* tetragonal AuLa4Cl3 (I4/mmm): r2SCAN+rVV10 shear modulus G 28 GPa, elastic modulus (E) 74 GPa
* orthorhombic ZnPdY2 (Amm2), neutral V_Zn: DFT-r2SCAN net moment change per monovacancy (ΔM_vac) 0.00 μ_B
* anti-Ruddlesden–Popper Ca4As2O (I4/mmm): DFT-HSE06 theoretical energy band gap 1.9 eV
* BaSi6ON8 (Imm2): DFT-r2SCAN compression modulus 180 GPa
* triclinic RuSi4P4 (P1): r2SCAN+rVV10 volumetric mass density 3.72 g/cm³, energy above the lowest-energy combination of other phases -85 meV per atom, atomisation energy per atom 4.88 eV/atom
* triclinic AlGa7O12 (P-1): DFT-HSE06 theoretical E_gap with SO coupling 4.38 eV, volumetric mass density 5.67 g/cm³, energy above the lowest-energy combination of other phases 2 meV per atom
* orthorhombic CoErGe (Pnma): DFT-r2SCAN (remark: 4f levels left out) theoretical energy band gap 0.0 eV
* tetragonal SnIn2S (I-42d): DFT-HSE06 theoretical energy band gap 0.2 eV